Calculated properties

Calculations on silver aluminum telluride (AgAlTe2) (P-3m1) with DFT (PBEsol) yield a density of states within about 0.2 eV of the Fermi level of 0.176 states/eV per atom and a mean Fermi velocity of 4.905 10⁵ m/s.

Calculations on ordered Hf0.75Ti0.25N (C2/m) ((010) plane strained biaxially by +0.75%) with DFT (PBE) yield a volume of 11 Å³/atom.

Calculations on ordered Mg0.375Cd0.625Te (Pm) with DFT (PBE) yield a formation energy of -0.6 eV/atom.

Calculations on ScAlTa2O8 (P2) with rSCAN yield an electron effective mass of 1.83 m_e.

With DFT (LDA), we obtain for ordered Zr0.5Ti0.5Si (Pmc21) (+2% uniaxial strain parallel to [100]) a volume of 16 Å³/atom.

Calculations on lead manganese sulfide (Pb2MnS3) (C2/m) ((100) plane strained biaxially by +1.6%) with DFT (PBEsol) yield a volume of 22 Å³/atom.

Calculations on Mg2CdZn2Se5 (Imm2) with HSEsol yield a calculated band gap of 2.3 eV.

With LAK, we obtain for In3Au5O4 (C2/m) (remark: doubtful: the average over energy may be far from the value at the Fermi level itself, and can even change the other way) a density of states within about 0.4 eV of the Fermi level of 0.128 states/eV per atom.

Calculations on VGeSi (F222) with PET-OMat-S (machine-learned potential) yield a volume of 14 Å³/atom.

Calculations on GaAl6PAs6 (Imm2) with WC yield a calculated band gap of 1.3 eV.

With DFT (LDA), we obtain for ordered Zr0.5Ti0.5Si2 (Amm2) a volume of 15 Å³/atom.

Calculations on GaAl2 (I4/mmm) (+1.6% uniaxial strain along [100], other dimensions held) with SCAN yield a calculated band gap of 0.0 eV.